Calculated properties

KNaTl<sub>2</sub>S<sub>4</sub> [P4/mcc, no. 124]; r2SCAN; net magnetization: 0.00 μB per atom
MgZr(PO<sub>4</sub>)<sub>2</sub>·4H<sub>2</sub>O [P-1, no. 2]; r2SCAN+rVV10; net magnetization: 0.00 μB per atom
Tb<sub>3</sub>NbO<sub>7</sub> [Amm2, no. 38]; PBE (remark: 4f moments left out); net magnetization: 0.00 μB per atom
NaCrOF<sub>2</sub> [C2/c, no. 15]; r2SCAN; net magnetization: 0.00 μB per atom
chromium sesquioxide [R-3, no. 148]; PBE+U; net magnetization: 1.20 μB per atom
Bi<sub>2</sub>CuGeO<sub>6</sub> [C2/c, no. 15]; r2SCAN; net magnetization: 0.00 μB per atom
Mo<sub>3</sub>S<sub>2</sub>Cl<sub>6</sub> [P3m1, no. 156]; PBEsol; net magnetization: 0.00 μB per atom
Mg3Cl5F [P31m]; r2SCAN+rVV10; net magnetization: 0.00 μB per atom
PdVBr<sub>4</sub> [P2/m, no. 10]; r2SCAN (remark: the magnetic order is undecided); net magnetization: 0.17 μB per atom
Sc6FeZn2 [I4/mmm]; PBEsol (remark: the magnetic order is undecided); net magnetization: 0.04 μB per atom
CsZnCl<sub>3</sub> [Pm-3m, no. 221]; r2SCAN+rVV10; net magnetization: 0.00 μB per atom
Cs<sub>2</sub>Tl<sub>3</sub>Bi<sub>3</sub> [R3m, no. 160]; PBE; net magnetization: 0.00 μB per atom
Au2Bi [Fd-3m]; r2SCAN; net magnetization: 0.00 μB per atom
LaCeAl2O6 [R32]; r2SCAN+U (remark: the magnetic order is undecided); net magnetization: 0.10 μB per atom
Ba<sub>4</sub>Mo<sub>9</sub>S<sub>22</sub> [P-1, no. 2]; r2SCAN+rVV10; net magnetization: 0.00 μB per atom
MnCr<sub>2</sub>O<sub>8</sub> [P-1, no. 2]; r2SCAN+U; net magnetization: 0.00 μB per atom
KTaN<sub>2</sub> [P4<sub>1</sub>2<sub>1</sub>2, no. 92]; r2SCAN+rVV10; net magnetization: 0.00 μB per atom
KNa<sub>2</sub>Au<sub>3</sub>Se<sub>3</sub> [P2<sub>1</sub>/m, no. 11]; r2SCAN; net magnetization: 0.00 μB per atom
Ba<sub>2</sub>UVO<sub>6</sub> [Fm-3m, no. 225]; r2SCAN; net magnetization: 0.00 μB per atom
Pb<sub>2</sub>GeSiO<sub>6</sub> [R-3, no. 148]; r2SCAN+rVV10; net magnetization: 0.00 μB per atom
CuAl [Cmcm, no. 63]; r2SCAN; net magnetization: 0.00 μB per atom
V<sub>6</sub>IrPt [Pm-3, no. 200]; r2SCAN; net magnetization: 0.00 μB per atom
Ba<sub>2</sub>MnTaO<sub>6</sub> [I4/mmm, no. 139]; r2SCAN+U; net magnetization: 0.00 μB per atom
alpha-NaOH [Cmcm]; r2SCAN+rVV10; net magnetization: 0.00 μB per atom
Mn<sub>5</sub>FeIr<sub>3</sub>Pt [I4<sub>1</sub>md, no. 109]; r2SCAN; net magnetization: 0.00 μB per atom
Cs<sub>2</sub>CrI<sub>6</sub> [Fm-3m, no. 225]; PBE; net magnetization: 0.00 μB per atom
VTcF<sub>6</sub> [C2/m, no. 12]; r2SCAN+U; net magnetization: 0.00 μB per atom
La<sub>2</sub>PtI<sub>2</sub> [P-3m1, no. 164]; vdW-DF-cx; net magnetization: 0.00 μB per atom
K<sub>4</sub>WMoTc<sub>2</sub>O<sub>12</sub> [I4<sub>1</sub>/amd, no. 141]; r2SCAN+rVV10; net magnetization: 0.00 μB per atom
cesium magnesium triiodide [P6<sub>3</sub>/mmc, no. 194]; r2SCAN+rVV10; net magnetization: 0.00 μB per atom
gallium sesquitelluride [Cc, no. 9]; HSEsol; net magnetization: 0.00 μB per atom
Rb<sub>2</sub>BaOsO<sub>6</sub> [Fm-3m, no. 225]; r2SCAN; net magnetization: 0.00 μB per atom